Simulation summary

r2SCAN+rVV10 predicts that K3CrPu3S8 [R-3m] has a plasma frequency of 0.31 eV, a rms Fermi velocity of 0.42 ×10⁵ m/s, a resistivity times mean free path of 308 ×10⁻¹⁶ Ω m², a lowest plasma frequency of 0.03 eV, a highest plasma frequency of 0.38 eV and a resistivity times mean free path along best axis of 211 ×10⁻¹⁶ Ω m².

DFT-r2SCAN gives Li2W2O7 [P-1] an elastic constant (C11) of 140 GPa, an elastic constant (C12) of 41.1 GPa, an elastic constant (C13) of 32.7 GPa, an elastic constant (C22) of 111 GPa, an elastic constant (C23) of 52.3 GPa and an elastic constant (C33) of 85.7 GPa.

DFT-r2SCAN gives AlNi5 [Cmmm, orthorhombic] a mean Bader basin volume (Ni) of 12.0 Å³ and a mean Bader basin volume (Al) of 4.8 Å³.

DFT-r2SCAN predicts that GaGePt2 [Pmmn, orthorhombic] has a reflectance (450 nm) of 52 %, a reflectance (550 nm) of 57 %, a reflectance (633 nm) of 55 % and a reflectance (650 nm) of 55 %.